Formula, Symmetry, System, Theory, Remark, Result
C4H2N2O4, P21/c, at 4.5 GPa, r2SCAN+D3(BJ), -, d_max from C to its first coordination shell 1.521 Å; relative volume change -11.76 %
monoclinic HfNiSi3, "P2/m, monoclinic", -1.6% (100) biaxial strain, PBEsol+DMFT, -, max. long-lived d moment (PM state) 0.005 Bohr magnetons; largest unscreened (instantaneous) d-shell local moment 0.942 Bohr magnetons; quasiparticle mass renormalization 1.018
SrMoO3, Imma, -1.6% biaxial strain in the (001) plane, r2SCAN meta-GGA, -, d_max from Sr to its first coordination shell 3.028 Å; out-of-plane strain ε_⊥ for the (001) orientation 1.518 %
tetragonal Pd2Ga, "I4/mcm, tetragonal", -, PET-MAD-S 1.6 (machine-learned potential), -, lowest optical phonon frequency at Γ (imaginary shown as negative) 76.60 cm^-1
trigonal Ag2Ni, "P-3m1, trigonal", -, WC, -, average volume per atom 14.7 Å^3/atom
rhombohedral ScSb3Se6, "R3m, rhombohedral", "R3m ordering, 17% unlike pairs", r2SCAN+rVV10, -, average volume per atom 26.5 Å^3/atom
tetragonal Sc2MnCdC, "P4/mmm, tetragonal", -, DFT (PBEsol), not the ground state; doubtful, elastic stiffness c33 361.6 GPa; elastic stiffness c44 73.65 GPa; Poisson's ratio (Voigt–Reuss–Hill average) 0.243; polycrystalline longitudinal elastic wave velocity v_l 6.461 km s⁻¹; transverse acoustic velocity v_T in polycrystalline form 3.764 km s⁻¹; θ_D from the mean sound velocity 499.0 K
orthorhombic Al5PAs3Sb, "C222, orthorhombic", "C2 ordering, 40% unlike pairs", HSE06 hybrid DFT, doubtful: a label or description may not fit the structure that was computed, energy relative to the Imm2 ordering with 20% unlike pairs 1.832 meV atom⁻¹
cubic Ca3HgO, "Pm-3m, cubic", -, r2SCAN-L, -, ΔE_f -1.43 eV/atom
trigonal GeP4S7, "P-3m1, trigonal", -, rev-vdW-DF2, doubtful, harmonic mean of the directional hole effective masses 0.366 mₑ
monoclinic BaLaNiSbO6, "Cm, monoclinic", pressure: 2 GPa, r2SCAN meta-GGA, -, calculated E_gap 2.03 eV
monoclinic SrH4O2Br2, "C2/m, monoclinic", -, SG4, -, calculated minimum direct band gap 5.084 eV
Mg3Pb4S7, R-3m, at 3 GPa, r2SCAN meta-GGA, -, electronic density of states near the Fermi level (within about 0.4 eV) 0.038 states/eV per atom
AgNi8In3, R3m, at 10 GPa, DFT (PBEsol), -, average volume per atom 12.5 Å^3/atom
rhombohedral Sc4PtNi2Al, "R-3m, rhombohedral", -, HSE12s, -, average volume per atom 17.4 Å^3/atom
LaYBiO2, P4/mmm, -, MACE-MPA-0 (machine-learned potential), -, ΔE_f -2.77 eV/atom
Al2SnTe, I-42d, -, WC, -, harmonic mean of the directional hole effective masses 0.174 mₑ
TiNiSi-type TiPtGe, -, -2.25% (001) biaxial strain, PET-OMat-S (machine-learned potential), -, average volume per atom 15.4 Å^3/atom
monoclinic Mo2Ir3Co3, "Pm, monoclinic", uniaxially strained by +0.5% along [100], DFT (PBEsol), -, magnetic moment 0.13 μB/atom
cubic C4H12Br4FeP, "F-43m, cubic", pressure: 0.5 GPa, HSE06+D3, -, harmonic mean of the directional hole effective masses 1.109 mₑ; largest local magnetic moment (spin contribution) 3.945 Bohr magnetons
TiReSe4, -, sheet, r2SCAN meta-GGA, -, mean NN distance 2.516 Å; vertical distance between the top and bottom atoms 3.292 Å; lattice constant a 3.342 Å; lattice constant b 5.889 Å; average Ti-site bond length (6 nearest neighbors) 2.551 Å
rhombohedral CuNi2IO6, "R3, rhombohedral", -, HSE06 hybrid DFT, -, magnetic moment 0.40 μB/atom
SnTiBr6, C2/m, -, PET-OMat-S+D3(BJ) (machine-learned potential), without LO-TO splitting, ω_max(Γ) 239 cm^-1
orthorhombic CdSn2Se2Te, "Fmm2, orthorhombic", at the lattice parameters of GeSn2Se2Te, HSE06 hybrid DFT, -, calculated E_gap 0.00 eV